DFT results

silver(100) [Fm-3m]/MgTe$_{2}$O$_{5}$(010) [Pbcn] stack by r2SCAN+rVV10 (remark: this method failed a lab check: work of separation) → ideal work of separation (W$_{sep}$) 0.628 J/m2
InOBr on MoSTe by r2SCAN+rVV10 with HSE06 band edges → band offset CBM(top layer) − CBM(bottom layer) -0.938 eV
magnesium oxide (100) [Fm-3m]/thorium disulfide (100) [Pnma] stack by r2SCAN+rVV10 → ideal work of separation (W$_{sep}$) 0.296 J/m2, shortest distance across the interface 2.75 Å, interfacial dipole energy -0.132 eV
magnesium(0001) [P6$_{3}$/mmc]/germanium telluride (111) [Fm-3m] stack by r2SCAN+rVV10 → shortest distance across the interface 2.63 Å, interfacial dipole energy -0.570 eV
Ge/Zn0.5Cd0.5S0.5Se0.5 on GaAs(110) by HSE06 + SOC → band offset VBM(first layer) − VBM(second layer) 1.62 eV, calculated bandgap of the first layer 0.711 eV, calculated bandgap of the second layer 2.08 eV
Fm-3m Cu(110) on Pbca ZnAs(100) by r2SCAN+rVV10 → shortest distance across the interface 2.41 Å, interfacial dipole energy -0.660 eV
Fm-3m Ar(111) on Fm-3m HfO2(111) by r2SCAN+rVV10 with HSE06 band edges → band offset VBM(film) − VBM(substrate) -3.31 eV, band offset CBM(film) − CBM(substrate) 1.67 eV
interface of lead titanate with Sr$_{0.5}$Pb$_{0.5}$TiO$_{3}$, (001) orientation, at the in-plane lattice constant of SrTiO$_{3}$ by a dielectric-dependent hybrid + SOC → band offset VBM(first layer) − VBM(second layer) 0.0519 eV, calculated bandgap of the first layer 2.41 eV, calculated bandgap of the second layer 2.54 eV
AlInN$_{2}$(100) [Pmc2$_{1}$] [wurtzite (11-20)] grown on silicon(110) [Fd-3m] by r2SCAN+rVV10 with HSE06 band edges → band offset VBM(film) − VBM(substrate) -1.27 eV, band offset CBM(film) − CBM(substrate) 0.128 eV
R3m GeTe(11-20) on I-42d CuAlS2(110) by r2SCAN+rVV10 → ideal work of separation (W$_{sep}$) 0.429 J/m2, shortest distance across the interface 2.48 Å, interfacial dipole energy -0.626 eV
interface of ZnS$_{0.3125}$Se$_{0.6875}$ with ZnSe$_{0.9375}$Te$_{0.0625}$, (001) orientation, at the in-plane lattice constant of GaAs by HSE06 + SOC → band offset CBM(second layer) − CBM(first layer) -0.0310 eV, band offset VBM(first layer) − VBM(second layer) -0.244 eV, calculated bandgap of the first layer 2.45 eV, calculated bandgap of the second layer 2.18 eV
Ta$_{2}$GaC(0001) [P6$_{3}$/mmc]/zinc selenide (110) [F-43m] stack by r2SCAN+rVV10 → shortest distance across the interface 2.52 Å, interfacial dipole energy 1.02 eV
P21/m MoTe2(001) on P-4m2 AlGaAs2(100) [zincblende (110)] by r2SCAN+rVV10 → shortest distance across the interface 3.39 Å, interfacial dipole energy -0.0524 eV
monolayer tellurium dioxide stacked on monolayer bismuth oxybromide by r2SCAN+rVV10 → interlayer binding energy per unit area 12.5 meV Å⁻², interface spacing 3.11 Å, interface dipole potential step 0.0233 eV
Pnma Nb2C(100) on R-3c ScBO3(10-14) by r2SCAN+rVV10 (remark: this method failed a lab check: work of separation) → ideal work of separation (W$_{sep}$) 1.65 J/m2
interface of GaP$_{0.75}$Sb$_{0.25}$ with Al$_{0.9375}$Ga$_{0.0625}$As, (001) orientation, at the in-plane lattice constant of AlAs$_{0.625}$P$_{0.375}$ by HSE06 + SOC → band offset CBM(second layer) − CBM(first layer) -0.277 eV, band offset VBM(first layer) − VBM(second layer) 0.576 eV, calculated bandgap of the first layer 1.57 eV, calculated bandgap of the second layer 1.87 eV
dinickel silicide (100) [Pnma]/yttrium oxyfluoride (01-12) [R-3m] stack by r2SCAN+rVV10 (remark: this method failed a lab check: work of separation) → ideal work of separation (W$_{sep}$) 1.54 J/m2
interface of ZnS$_{0.5625}$Te$_{0.4375}$ with Hg$_{0.375}$Mg$_{0.625}$S, (001) orientation, at the in-plane lattice constant of GaAs by HSE06 + SOC → band offset CBM(second layer) − CBM(first layer) -1.04 eV, band offset VBM(first layer) − VBM(second layer) 1.20 eV, calculated bandgap of the first layer 2.20 eV, calculated bandgap of the second layer 2.36 eV
SiGe(110) [F-43m] grown on gallium oxide (100) [C2/m] by r2SCAN+rVV10 with HSE06 band edges → band offset VBM(film) − VBM(substrate) 3.66 eV, band offset CBM(film) − CBM(substrate) 0.503 eV
silicon(111) [Fd-3m] grown on magnesium germanium phosphide (110) [I-42d] by r2SCAN+rVV10 with HSE06 band edges → band offset VBM(film) − VBM(substrate) 0.958 eV, band offset CBM(film) − CBM(substrate) -0.0115 eV
platinum diphosphide (100) [Pa-3] grown on strontium titanate (100) [Pm-3m] by r2SCAN+rVV10 with HSE06 band edges → band offset VBM(film) − VBM(substrate) 2.47 eV, band offset CBM(film) − CBM(substrate) 0.888 eV
SrNbO$_{3}$(100) [Pnma]/lanthanum lutetium oxide (100) [Pnma] stack by r2SCAN+rVV10 (remark: this method failed a lab check: work of separation) → ideal work of separation (W$_{sep}$) 2.85 J/m2
copper dialuminide (101) [I4/mcm]/titanium monosilicide (210) [Pnma] stack by r2SCAN+rVV10 → ideal work of separation (W$_{sep}$) 2.50 J/m2, shortest distance across the interface 2.35 Å, contact potential difference Φ(film) − Φ(substrate) 0.101 eV
interface between hafnium monosilicide and silicon(111) by r2SCAN with HSE06 band edges → electron Schottky barrier 0.187 eV, hole Schottky barrier 0.932 eV; vs expt.: HfSi on Si: Schottky barrier for electrons = 0.53 eV (n-type)
tantalum carbide (100) [Fm-3m]/lanthanum scandate (100) [Pnma] stack by r2SCAN+rVV10 → shortest distance across the interface 2.02 Å, interfacial dipole energy 0.867 eV
yttrium phosphate (110) [I4$_{1}$/amd]/zinc oxide (11-20) [P6$_{3}$mc] stack by r2SCAN+rVV10 → ideal work of separation (W$_{sep}$) 0.731 J/m2, shortest distance across the interface 1.98 Å, interfacial dipole energy 0.391 eV
indium phosphide (110) [F-43m] grown on boron arsenide (110) [F-43m] by r2SCAN+rVV10 with HSE06 band edges → band offset VBM(film) − VBM(substrate) -0.888 eV, band offset CBM(film) − CBM(substrate) -1.26 eV
ML molybdenum disulfide contacted by platinum ditelluride by r2SCAN+rVV10 → work of separation without relaxation 0.286 J/m2, interfacial separation d$_{int}$ 3.45 Å, contact work function 4.39 eV, change in E$_{vac}$ after adding the 2D layer 0.190 eV
hafnium(10-10) [P6$_{3}$/mmc]/Cu$_{2}$CdSiSe$_{4}$(010) [Pmn2$_{1}$] stack, coincidence cell 4 by r2SCAN+rVV10 → shortest distance across the interface 2.49 Å, interfacial dipole energy -0.705 eV
Fm-3m SrSe(100) on I-4 InPS4(100) by r2SCAN+rVV10 with HSE06 band edges → band offset VBM(film) − VBM(substrate) 2.19 eV, band offset CBM(film) − CBM(substrate) 1.66 eV
cubic Ti$_{3}$NbC$_{4}$ in Pm-3m by DFT-r2SCAN → density 5.66 g/cc, energy above the lowest-energy combination of other phases 2 meV per atom, cohesive energy per atom 7.29 eV/atom, N(E$_{F}$) 0.23 per eV per atom
IGZO(11-20) [R3m] grown on Ba$_{2}$ZnO$_{3}$(001) [C2/c] by r2SCAN+rVV10 with HSE06 band edges → band offset VBM(film) − VBM(substrate) -0.911 eV, band offset CBM(film) − CBM(substrate) -2.39 eV